Computed values

With DFT-r2SCAN, we obtain for Ca₄YIr (space group I4/m) a density of 3.41 g/cm^3, an energy relative to competing phases of 40 meV per atom, an atomisation energy per atom of 3.54 eV/atom and an electronic density of states at the Fermi level N(E_F) of 0.63 per eV per atom.
With Boltzmann equation in r²SCAN, we obtain for La₂ScAlO₆ (space group P2₁/c) (temperature: 300) a r2SCAN direction-averaged lattice thermal conductivity κ_L at room temperature of 4.7 W/m-K, a lattice contribution to the thermal conductivity along the least conducting axis at room temperature, calculated by solving the BTE with the r²SCAN functional of 4.02 W/m-K, a ratio of κ_L in the most conductive direction to that in the least conductive at room temperature (Boltzmann transport, r²SCAN) of 1.32, a r2SCAN BTE mode-averaged phonon linewidth normalized by frequency at room temperature of 2.41 % and a fraction of the phonon thermal conductivity carried by interband tunneling at room temperature (r2SCAN BTE) of 12.65 %.